{"formula": "SnO", "case": "sheet", "xc": "PBEsol", "electron affinity (EA) [eV]": 2.81}
{"formula": "ZrN (zirconium nitride)", "sg": "P-6m2", "xc": "PBEsol", "remark": "doubtful", "average electron speed at the Fermi level [10⁵ m/s]": 3.196}
{"formula": "BaSrTi2O6 (BST50)", "sg": "Fm-3m", "xc": "PBE", "remark": "doubtful", "hole conductivity effective mass (directional harmonic mean) [m0]": 1.105}
{"formula": "kesterite-type CZTS", "case": "+1% (001) biaxial strain", "xc": "r2SCAN", "strain perpendicular to the (001) plane [%]": -1.234}
{"formula": "BiSbS3", "sg": "Cm", "xc": "PBE+D3(BJ)", "ρ [g/cm^3]": 5.877, "average distance from each atom to its closest neighbor [Å]": 2.581, "a-axis length [Å]": 14.30, "cell parameter along the b axis [Å]": 3.846, "c lattice constant [Å]": 8.794, "angle between the a and c axes of the conventional cell [°]": 94.13}
{"formula": "Cd4S3Te", "sg": "P3m1", "case": "-3.6% (0001) biaxial strain", "xc": "LDA", "cell volume per atom [Å^3/atom]": 24.8}
{"formula": "Pb4Se3Te", "sg": "C2/m", "case": "+1.5% biaxial strain parallel to (100), zero out-of-plane strain", "xc": "PBEsol", "electron effective mass m* [m0]": 0.12}
{"formula": "AlHf2VO8", "sg": "I-4", "xc": "PBE", "ΔE_f [eV per atom]": -2.95}